Computed values

Crystal; Symmetry; System; Theory; Remark; Result
ferroelectric LiNbO3; -; P incorporated on the Li sublattice; HSE06; -; "nearest-neighbour distance d_NN of P (neighbour: O), charge +4 1.71 Å; P displacement from the ideal lattice site, charge state +4 0.27 Å; nearest-neighbour distance d_NN of P (neighbour: O), charge +2 1.64 Å; P displacement from the ideal lattice site, charge state +2 0.52 Å; nearest-neighbour distance d_NN of P (neighbour: O), charge +1 1.64 Å; P displacement from the ideal lattice site, charge state +1 0.53 Å"
Dy2O3; Ia-3; P on O's site; r2SCAN; -; "nearest-neighbour distance d_NN of P (neighbour: O), charge +5 1.60 Å; P displacement from the ideal lattice site, charge state +5 2.37 Å; nearest-neighbour distance d_NN of P (neighbour: O), charge +1 1.76 Å; P displacement from the ideal lattice site, charge state +1 1.45 Å"
monoclinic ZrO2; P21/c; P on Zr's site; HSE06; -; "nearest-neighbour distance d_NN of P (neighbour: O), charge +1 1.53 Å; P displacement from the ideal lattice site, charge state +1 0.68 Å; nearest-neighbour distance d_NN of P (neighbour: O), charge -1 1.63 Å; P displacement from the ideal lattice site, charge state -1 0.61 Å"
B-Ta2O5; -; P interstitial defect; r2SCAN; -; "nearest-neighbour distance d_NN of P (neighbour: O), charge +5 1.54 Å; nearest-neighbour distance d_NN of P (neighbour: O), charge +3 1.54 Å; nearest-neighbour distance d_NN of P (neighbour: O), charge -1 1.86 Å; nearest-neighbour distance d_NN of P (neighbour: O), charge -3 2.39 Å"
rutile (TiO2); -; P interstitial defect; HSE06; this charge state isn't settled; nearest-neighbour distance d_NN of P (neighbour: O), charge +5 1.53 Å
bixbyite Sc2O3; -; P incorporated on the Sc sublattice, on the 8a site with 6 O neighbours at a mean 2.12 Å; DD-RSH-CAM; -; "nearest-neighbour distance d_NN of P (neighbour: O), charge +2 1.75 Å; P displacement from the ideal lattice site, charge state +2 0.00 Å; nearest-neighbour distance d_NN of P (neighbour: O), charge 0 1.64 Å; P displacement from the ideal lattice site, charge state 0 0.50 Å"
ordered Hf0.5Zr0.5O2; No. 2; P incorporated on the Hf sublattice, an ordered alloy; r2SCAN; -; "nearest-neighbour distance d_NN of P (neighbour: O), charge +1 1.53 Å; P displacement from the ideal lattice site, charge state +1 0.67 Å; nearest-neighbour distance d_NN of P (neighbour: O), charge -1 1.64 Å; P displacement from the ideal lattice site, charge state -1 0.59 Å"
zircon-type ZrSiO4; -; P incorporated on the Si sublattice; HSE06; -; "nearest-neighbour distance d_NN of P (neighbour: O), charge +1 1.53 Å; P displacement from the ideal lattice site, charge state +1 0.00 Å; nearest-neighbour distance d_NN of P (neighbour: O), charge -1 1.56 Å; P displacement from the ideal lattice site, charge state -1 1.11 Å; nearest-neighbour distance d_NN of P (neighbour: O), charge -2 1.56 Å; P displacement from the ideal lattice site, charge state -2 1.13 Å"
alpha-Al2O3; R-3c; P on Al's site; r2SCAN; -; "nearest-neighbour distance d_NN of P (neighbour: O), charge -2 1.93 Å; P displacement from the ideal lattice site, charge state -2 0.86 Å; nearest-neighbour distance d_NN of P (neighbour: O), charge -4 1.72 Å; P displacement from the ideal lattice site, charge state -4 1.26 Å"
alpha-Ga2O3; -; P incorporated on the O sublattice; HSE06; -; "nearest-neighbour distance d_NN of P (neighbour: O), charge +3 1.64 Å; P displacement from the ideal lattice site, charge state +3 1.32 Å; nearest-neighbour distance d_NN of P (neighbour: O), charge +1 1.71 Å; P displacement from the ideal lattice site, charge state +1 0.87 Å; nearest-neighbour distance d_NN of P (neighbour: Ga), charge -1 2.15 Å; P displacement from the ideal lattice site, charge state -1 0.06 Å"
paratellurite (TeO2); -; P incorporated on the O sublattice; r2SCAN; this charge state isn't settled; "nearest-neighbour distance d_NN of P (neighbour: O), charge +5 1.51 Å; P displacement from the ideal lattice site, charge state +5 1.72 Å; nearest-neighbour distance d_NN of P (neighbour: O), charge +4 1.51 Å; P displacement from the ideal lattice site, charge state +4 1.84 Å; nearest-neighbour distance d_NN of P (neighbour: O), charge +2 1.52 Å; P displacement from the ideal lattice site, charge state +2 1.17 Å"
cubic SrTiO3; Pm-3m; P on O's site; DD-RSH-CAM; -; "nearest-neighbour distance d_NN of P (neighbour: O), charge +5 1.55 Å; P displacement from the ideal lattice site, charge state +5 0.89 Å; nearest-neighbour distance d_NN of P (neighbour: O), charge +3 1.63 Å; P displacement from the ideal lattice site, charge state +3 0.76 Å; nearest-neighbour distance d_NN of P (neighbour: Ti), charge -1 2.21 Å; P displacement from the ideal lattice site, charge state -1 0.16 Å"